{"formula": "CrB-type HfAl", "xc": "r2SCAN", "G [GPa]": 81, "modulus of elasticity [GPa]": 201}
{"formula": "Sr₂PtGa", "sg": "Amm2", "xc": "r2SCAN", "G [GPa]": 17, "modulus of elasticity [GPa]": 44}
{"formula": "LiMgH3", "sg": "R3c", "xc": "r2SCAN", "G [GPa]": 35, "modulus of elasticity [GPa]": 83}
{"formula": "Pd7AuAs2", "sg": "I4/mmm", "xc": "r2SCAN", "G [GPa]": 36, "modulus of elasticity [GPa]": 100}
{"formula": "laitakarite (Bi₄Se₂S)", "xc": "r²SCAN+D4", "G [GPa]": 18, "modulus of elasticity [GPa]": 45}
{"formula": "AgPSe", "sg": "Pnma", "xc": "r²SCAN+rVV10", "G [GPa]": 11, "modulus of elasticity [GPa]": 30}
{"formula": "Ba₃Rh₃Tl", "sg": "Cmcm", "xc": "r2SCAN", "G [GPa]": 17, "modulus of elasticity [GPa]": 46}
{"formula": "Rh₄In₃Ga", "sg": "Im-3m", "xc": "r²SCAN+rVV10", "G [GPa]": 30, "modulus of elasticity [GPa]": 86}
{"formula": "Tl₂Sb₃Te₆", "sg": "C2/m", "xc": "r²SCAN+rVV10", "G [GPa]": 12, "modulus of elasticity [GPa]": 31}
{"formula": "Sc₃Ir₂", "sg": "I4/mmm", "xc": "r2SCAN", "G [GPa]": 54, "modulus of elasticity [GPa]": 138}
{"formula": "TiNbTc₂", "sg": "Fm-3m", "xc": "r2SCAN", "G [GPa]": 100, "modulus of elasticity [GPa]": 262}
{"formula": "SmGa₃(BO₃)₄", "sg": "R32", "xc": "r2SCAN", "G [GPa]": 66, "modulus of elasticity [GPa]": 178}
{"formula": "Zr6MnBi2", "sg": "P-62m", "xc": "r2SCAN", "G [GPa]": 51, "modulus of elasticity [GPa]": 132}
{"formula": "Ta₂Sb₄O₁₁", "sg": "P-1", "xc": "r2SCAN", "G [GPa]": 39, "modulus of elasticity [GPa]": 95}
{"formula": "Ti₅NbC₃", "sg": "C2/m", "xc": "r2SCAN", "G [GPa]": 67, "modulus of elasticity [GPa]": 174}
{"formula": "Ti₃PbC", "sg": "Pm-3m", "xc": "LDA", "G [GPa]": 58, "modulus of elasticity [GPa]": 156}